Computed values

harmonic transition-state theory on rev-vdW-DF2 gives surface dissociation AlH(N(CH$_{3}$)$_{3}$)* → AlH* + N(CH$_{3}$)$_{3}$* on RuAl(110) with Al/Ru termination (remark: this method missed its lab check on barriers) a decadic logarithm of the forward rate coefficient in s⁻¹ at 200 °C of 3.0, a decadic logarithm of the forward rate coefficient in s⁻¹ at 300 °C of 4.9, a decadic logarithm of the forward rate coefficient in s⁻¹ at 400 °C of 6.2 and a log10 of the reverse rate constant in s⁻¹ at 300 °C, per site at unit coverages of 8.5.
harmonic transition-state theory on r2SCAN+rVV10//rev-vdW-DF2 predicts that the reaction Ir(EtCp)(cod)* → Ir(cod)* + (EtCp)* on Ir(100) (cod: 1,5-cyclooctadiene) (remark: the same calculation in rev-vdW-DF2 missed its lab check on barriers; DFT didn't follow the whole path) has a decadic logarithm of the forward rate coefficient in s⁻¹ at 200 °C of 12.0, a decadic logarithm of the forward rate coefficient in s⁻¹ at 300 °C of 12.1, a decadic logarithm of the forward rate coefficient in s⁻¹ at 400 °C of 12.2, a log10 of the reverse rate constant in s⁻¹ at 300 °C, per site at unit coverages of -25.6 and a log10 of the reactive uptake coefficient per gas-surface collision at T = 300 °C of 0.0.
harmonic transition-state theory on RPBE//rev-vdW-DF2 predicts that the reaction AlI2* + NiCl2* → AlClI2* + NiCl* on Al-terminated Ni2Al3(10-11) (remark: close to its periodic image, so may depend on the cell's size; the barrier may be far too high, as the top wasn't joined to the reactant; no saddle, as the path falls straight to the products) has a 200 °C forward rate constant per site at unit coverages, log10(k/s⁻¹) of 1.9, a 300 °C forward rate constant per site at unit coverages, log10(k/s⁻¹) of 3.7, a 400 °C forward rate constant per site at unit coverages, log10(k/s⁻¹) of 4.9 and a log10 of the reverse rate constant in s⁻¹ at 300 °C, per site at unit coverages of 1.8.
harmonic transition-state theory on RPBE//rev-vdW-DF2 gives the reaction Rh(EtCp)(cod)* → Rh(cod)* + (EtCp)* on Rh(111) precovered with 10.2 H per nm² (1.57 nm² cell, cod: 1,5-cyclooctadiene) (remark: the path may rise further; only an estimate, as no saddle converged; may be too fast, as any rise to the separated fragments isn't counted; the reactant is unbound in this method, so this means little) a decadic logarithm of the forward rate coefficient in s⁻¹ at 200 °C of 5.3, a decadic logarithm of the forward rate coefficient in s⁻¹ at 300 °C of 6.5 and a decadic logarithm of the forward rate coefficient in s⁻¹ at 400 °C of 7.3.
harmonic transition-state theory on optB88-vdW//rev-vdW-DF2 gives Si$_{2}$Cl$_{6}$(a) → SiCl$_{2}$SiCl$_{3}$(a) + Cl(a) on Si-terminated t-MoSi$_{2}$(112) predosed to a coverage of 12.1 F atoms/nm² (1.24 nm² surface supercell) (remark: the same calculation in rev-vdW-DF2 missed its lab check on clean surfaces' barriers; the surface itself rearranges; the layer rearranges into a higher form than its reference, and a lower one may exist; may include a further rebuilding of the surface; may be too fast, as any rise to the separated fragments isn't counted) a decadic logarithm of the forward rate coefficient in s⁻¹ at 200 °C of -37.1, a decadic logarithm of the forward rate coefficient in s⁻¹ at 300 °C of -28.7, a decadic logarithm of the forward rate coefficient in s⁻¹ at 400 °C of -22.7 and a log10(s$_{r}$) at 300 °C, with s$_{r}$ the reactive sticking coefficient without blocking by the layer of -39.0.
harmonic transition-state theory on r2SCAN+rVV10//rev-vdW-DF2 gives the step in which adsorbed cyclo[CH(SiI$_{3}$)CHCHCHCH] gives up I to the mixed Ni/Si-terminated NiSi(010) surface (axes b < a < c), leaving cyclo[CH(SiI$_{2}$)CHCHCHCH]* (remark: the same calculation in rev-vdW-DF2 missed its lab check on barriers) a decadic logarithm of the forward rate coefficient in s⁻¹ at 200 °C of 7.4, a decadic logarithm of the forward rate coefficient in s⁻¹ at 300 °C of 8.3, a decadic logarithm of the forward rate coefficient in s⁻¹ at 400 °C of 9.0 and a log10 of the reactive uptake coefficient per gas-surface collision at T = 300 °C of 0.0.
harmonic transition-state theory on optB88-vdW//rev-vdW-DF2 predicts that the reaction SiH3CH3* → SiH2CH3* + H* on Si-terminated C54-TiSi2(111) precovered with 3.9 (Cp) per nm² (1.82 nm² cell) (remark: the same calculation in rev-vdW-DF2 missed its lab check on clean surfaces' barriers; the layer has a lower arrangement that the search missed) has a decadic logarithm of the forward rate coefficient in s⁻¹ at 200 °C of -0.3, a decadic logarithm of the forward rate coefficient in s⁻¹ at 300 °C of 1.6, a decadic logarithm of the forward rate coefficient in s⁻¹ at 400 °C of 2.9 and a log10(s$_{r}$) at 300 °C, with s$_{r}$ the reactive sticking coefficient without blocking by the layer of -10.0.
harmonic transition-state theory on rev-vdW-DF2 gives the reaction Al(N(CH3)2)2* → Al(N(CH3)2)* + N(CH3)2* on Al-terminated θ-CuAl2(001) precovered with 13.7 O per nm² (1.46 nm² surface supercell) (remark: this method missed its lab check on clean surfaces' barriers; the surface itself rearranges; the layer rearranges into a lower form than its reference; the layer has a lower arrangement that the search missed; the saddle has no imaginary mode on a rigid slab; counts from the reactant's rearranged layer; may include a further rebuilding of the surface) a decadic logarithm of the forward rate coefficient in s⁻¹ at 200 °C of 11.5, a decadic logarithm of the forward rate coefficient in s⁻¹ at 300 °C of 11.8 and a decadic logarithm of the forward rate coefficient in s⁻¹ at 400 °C of 12.0.
harmonic transition-state theory on rev-vdW-DF2 predicts that Al(CH$_{3}$)F* → Al(CH$_{3}$)* + F* on the Al-terminated NiAl(100) surface (remark: this method missed its lab check on barriers) has a decadic logarithm of the forward rate coefficient in s⁻¹ at 200 °C of 8.9, a decadic logarithm of the forward rate coefficient in s⁻¹ at 300 °C of 9.6, a decadic logarithm of the forward rate coefficient in s⁻¹ at 400 °C of 10.1 and a log10 of the reverse rate constant in s⁻¹ at 300 °C, per site at unit coverages of 5.8.
harmonic transition-state theory on RPBE//rev-vdW-DF2 predicts that the fragmentation Ta(NH)Cl$_{4}$(a) → TaCl$_{4}$(a) + NH(a) on (10$\bar{1}$1)-oriented ε-TaN with nitrogen termination (remark: a bond is so stretched that an adsorbate may be little more than its pieces; the saddle has no imaginary mode on a rigid slab; the barrier may be too low, as DFT didn't follow the whole path) has a decadic logarithm of the forward rate coefficient in s⁻¹ at 200 °C of 4.9, a decadic logarithm of the forward rate coefficient in s⁻¹ at 300 °C of 6.2 and a decadic logarithm of the forward rate coefficient in s⁻¹ at 400 °C of 7.1.
harmonic transition-state theory on RPBE//rev-vdW-DF2 gives CH$_{3}$NH$_{2}$(ads) → CH$_{3}$(ads) + NH$_{2}$(ads) on Pt(111) a decadic logarithm of the forward rate coefficient in s⁻¹ at 200 °C of -11.4, a decadic logarithm of the forward rate coefficient in s⁻¹ at 300 °C of -7.1, a decadic logarithm of the forward rate coefficient in s⁻¹ at 400 °C of -4.2, a log10 of the reverse rate constant in s⁻¹ at 300 °C, per site at unit coverages of -3.3 and a log10 of the reactive uptake coefficient per gas-surface collision at T = 300 °C of -18.9.
harmonic transition-state theory on r2SCAN+rVV10//rev-vdW-DF2 gives Cl loss from Al(CH$_{3}$)$_{2}$Cl* to give Al(CH$_{3}$)$_{2}$* and Cl* on the Al-terminated (110) facet of Al$_{3}$Ta already carrying 17.9 Ta adatoms per nm² (1.4 nm² surface supercell) (remark: the same calculation in rev-vdW-DF2 missed its lab check on clean surfaces' barriers; a bond is so stretched that an adsorbate may be little more than its pieces; an adsorbed state may be short-lived; it may split as it lands; no saddle was found on the path; may be too fast, as any rise to the separated fragments isn't counted) a decadic logarithm of the forward rate coefficient in s⁻¹ at 200 °C of 10.1, a decadic logarithm of the forward rate coefficient in s⁻¹ at 300 °C of 10.7 and a decadic logarithm of the forward rate coefficient in s⁻¹ at 400 °C of 11.2.